{"compound": "Pb5S2SeTe2", "space_group": "No. 160", "method": "GGA-PBEsol", "calculated E_g^dir [eV]": 1.192}
{"compound": "I5Mg4P", "space_group": "No. 189", "method": "PBE0@PBE", "calculated E_g^dir [eV]": 2.857}
{"compound": "Al6AsP3Sb2", "space_group": "No. 6", "method": "r2SCAN+rVV10", "calculated E_g^dir [eV]": 0.902}
{"compound": "spinel CdLu2Se4", "system": "(110) in-plane biaxial strain of +1.5%", "method": "HSE06@PBE", "calculated E_g^dir [eV]": 1.384}
{"compound": "As2S3Sb2Te3", "space_group": "No. 12", "method": "HSE", "calculated E_g^dir [eV]": 0.515}
{"compound": "lithium formate monohydrate (LiCH3O3)", "system": "(001) in-plane biaxial strain of -1.5%", "method": "HSE06@PBE", "calculated E_g^dir [eV]": 7.216}
{"compound": "HgSe4TeZn4", "space_group": "No. 44", "system": "(001) in-plane biaxial strain of -2.4%", "method": "HSE", "calculated E_g^dir [eV]": 1.256}
{"compound": "HLiO6Ta2", "space_group": "No. 146", "method": "PBE0@PBE", "calculated E_g^dir [eV]": 6.150}